Ca3BiP in Pnma
functional: r²SCAN+rVV10
largest phonon frequency in the Brillouin zone: 345 cm-1
highest Γ-point LO phonon wavenumber: 345 cm-1
⟨ω$_{ph}$⟩: 155 cm-1
Debye temperature from the mean phonon frequency: 298 K
maximum phonon gap width Δω$_{max}$: 0 cm-1
zero-point energy (ZPE): 28.9 meV/atom

tetragonal ordered BeTe$_{0.5}$S$_{0.5}$ in I$\bar{4}$2d
functional: r2SCAN
position of the strongest Raman peak: 504 cm-1
percentage of the total Raman spectral area in the strongest line: 54
Raman efficiency of the strongest peak: 920 ×10⁻⁹ per cm per sr
summed Raman efficiency ΣS_i (all peaks): 1700 ×10⁻⁹ per cm per sr
Tr(ε$_∞$)/3: 6.17